Computed values

With r2SCAN+rVV10 shifted to the HSE06 gap, we obtain for BiAs2S4 (#1) a theoretical E_onset − E_g of 0.14 eV, a photon energy hν at the 10 per micron onset of direct absorption of 2.30 eV, an α_direct at λ = 589 nm of 3.9 per μm and a photovoltaic efficiency limit of a 0.5 μm film from direct optical transitions of 21.1 %.
With r2SCAN+rVV10, we obtain for C28H28N2O4 (#2) a conduction-band effective mass of 8.20 m_e.